DD-r²SCAN run on monoclinic HfO2, complex of oxygen-site nitrogen and hafnium-site tin, most stable configuration of each charge state (remark: not checked against measurements) finished: relaxation volume of the defect with charge -1, electron chemical potential at the VBM = 4.7 Å³, Ω_rel for q = -1 with E_F at the conduction-band minimum = 3.4 Å³, dΔE_f/dε for (001) in-plane biaxial strain (positive in tension), q = -1, ε_F = 0 at the VBM = -21 meV/%, first derivative of the defect formation energy with respect to tensile strain, [100] uniaxial stress, q = -1, Fermi level pinned at the top of the valence band = -71 meV/%
r2SCAN meta-GGA run on 4H-SiC [P63mc], complex of silicon-site gallium and silicon-site magnesium, most stable configuration of each charge state (remark: not checked against measurements) finished: Ω_rel at q = 0 = 11.5 Å³, rate of change of formation energy with (001) in-plane biaxial tensile strain at charge 0 = -334 meV/%, minimum ∂E_form/∂ε over orientations, uniaxial tension along [100] with lateral relaxation, charge state 0 = -136 meV/%, dE_f/dε for uniaxial stress ∥ [100] (ε > 0 in tension, q = 0, max. over orientations) = -130 meV/%